DFT-r2SCAN gives the (0001) surface of Pd2Se3 (R-3c) (10.9 Å film) a work function of 5.33 eV.
DFT-HSE06 predicts that a (001) slab of intermetallic Mg₆Sn₅Bi (No. 71) (14.5 Å film) (remark: doubtful: the cells may differ in a second way, such as a distortion that only some of them made, so their differences needn't come from the stated change) has a density of states within about 0.2 eV of the Fermi level of 0.361 states/eV per atom.